DFT results

## N2H4 adsorbed on C6H6-precovered Mo(110) with 1.7 C6H6 per nm², 1.75 nm² cell
rev-vdW-DF2 results
d(N_ads–Mo_surf), shortest: 2.29 angstrom
internal N-H bond length of the adsorbate: 1.03 angstrom
N–N bond distance in the adsorbate: 1.46 angstrom